bare TiN(100) versus amorphous SiO$_2$ with 4.1 OH per nm², initial uptake of bis(ethylbenzene)molybdenum after the inhibitor 3-hexyne (100 Pa; a layer with a one-molecule gap in each cell wherever it stays), precursor at 10 Pa
functional: transition-state theory on optB88-vdW//r2SCAN+rVV10 (no better than guessing on published processes)
remark: r2SCAN+rVV10 missed its lab check on sticking probabilities; first steps on ideal surfaces, not a film's selectivity; one patch of a glass that a learned potential made; the limits are for a further step that takes 1 s or no time; the slab has a lower form; this approach missed its lab check on selectivity; uptake on SiO2 is rough; uptake on TiN(100) is rough
lower bound on log₁₀(r_TiN(100)/r_SiO$_2$) at 150 °C: -8.6
lower bound on log₁₀(r_TiN(100)/r_SiO$_2$) at 250 °C: -6.0
lower bound on log₁₀(r_TiN(100)/r_SiO$_2$) at 350 °C: -5.0
upper limit of log10 of the uptake rate on TiN(100) over that on SiO$_2$ at 150 °C: -5.4
upper limit of log10 of the uptake rate on TiN(100) over that on SiO$_2$ at 250 °C: -1.7
upper limit of log10 of the uptake rate on TiN(100) over that on SiO$_2$ at 350 °C: 0.8